Calculated properties

RbGaP (space group C2/m), (010) surface, 9.9 Å film; r²SCAN+SOC; surface energy: 0.40 J/m²
BeCd3Te4 (space group P-43m); DFT-HSE06; calculated widest gap near the Fermi level: 2.032 eV; calculated gap between filled and empty levels: 2.032 eV
Ge2Si3C3 (space group Pm); DFT-PBEsol; volume: 13.0 Å³ per atom
SrSnS2 (space group P2_1/m), (010) surface, thickness t = 4.1 Å; DFT-HSE06; electron affinity: 2.25 eV
CaZnAl (space group C2/m), substitutional magnesium on the zinc site, 1 out of 12; DFT-PBEsol; density of states within about 0.4 eV of the Fermi level: 0.488 states/eV per atom
MgCuP (space group P6_3mc), (11-20) surface, thickness t = 5.9 Å; DFT-PBEsol (remark: doubtful: the cells may differ in a second way, such as a distortion that only some of them made, so their differences needn't come from the stated change); ionization potential: 4.77 eV
Sr2MgAg (space group P4/mmm); HSE03+SOC; calculated band gap: 0.00 eV
YScPd (space group P31m), neutral palladium vacancy defect (9-fold site), simulation box of 27 atoms; DFT-HSE06; density of states within about 0.4 eV of the Fermi level: 0.871 states/eV per atom
SrCaAg (space group C2/m), (110) surface, thickness t = 8.1 Å; DFT-r2SCAN; density of states within about 0.2 eV of the Fermi level: 0.749 states/eV per atom
Rh3Si (space group I4/mcm), substitutional aluminum on the silicon site, 1 out of 8; DFT-r2SCAN; substitution energy: 0.23 eV
Ti2TaW2Mo4 (space group C2/m), (100) surface, thickness t = 12.7 Å; rVV10 (remark: doubtful: it includes the strain energy of another functional's geometry); surface energy: 3.27 J/m²
Ti5Ru6Sb (space group Immm), neutral ruthenium vacancy defect (next to 6 Ru, 2 Sb and 6 Ti), simulation box of 24 atoms; DFT-r2SCAN (remark: doubtful: the average over energy may be far from the value at the Fermi level itself, and can even change the other way); density of states within about 0.4 eV of the Fermi level: 0.231 states/eV per atom
Sr2PdAg (space group Fm-3m), (110) surface, thickness t = 10.6 Å; HISS (remark: doubtful: it includes the strain energy of another functional's geometry); surface energy: 0.47 J/m²
Mo2SeTe3 (space group Cm); v2-sregTM; calculated band gap: 0.77 eV
La3Pt2Si4 (space group C2/m), (110) surface, thickness t = 7.8 Å; vdW-DF-cx; density of states within about 0.2 eV of the Fermi level: 0.651 states/eV per atom
Mo5Se8Te2, neutral selenium vacancy defect (site 7 of 8) in a sheet, simulation box of 30 atoms; DFT (LDA) (remark: doubtful); ionization potential: 5.30 eV